Simulation summary

Task: estimate the r²SCAN with semicore states result for a Ga atom (bonded to 4 O at 1.81 to 1.94 Å) in a-InGaZnO4 cooled at a rate of 270 × 10¹² K/s (undefected host, quenched structure no. 5) (remark: such values missed their lab check; a learned potential made the glass).
Answer: C_Q(⁷¹Ga) -26.6 MHz